First-principles data

At the r²SCAN level, a (110)-oriented surface of ordered Ba₀.₂₅Sr₀.₇₅TiO₃ (space group I4mm) (a half-occupied layer of O termination above Sr₂Ti₂O₂, from the bulk band edges) shows an electron affinity of 4.1 eV.
According to HSE06, a (011̄)-oriented surface of Ni2 O8 P2 Sr1 (space group P1̄) (O termination above O and O, from the bulk band edges) has an electron affinity of 2.8 eV.
According to HSE06, a (111̄)-oriented surface of Ca1 Cu1 O12 P4 (space group C2/c) (O (out of PO) termination above a half-occupied layer of P, 3 O, P (out of PO) and O, from the bulk band edges) has an electron affinity of 5.9 eV.
At the HSE06 level, the (001) surface of Ca2GaRuO6 (space group P21/c) (ending in 2 O over GaRu, from the bulk band edges) shows an electron affinity of 4.7 eV.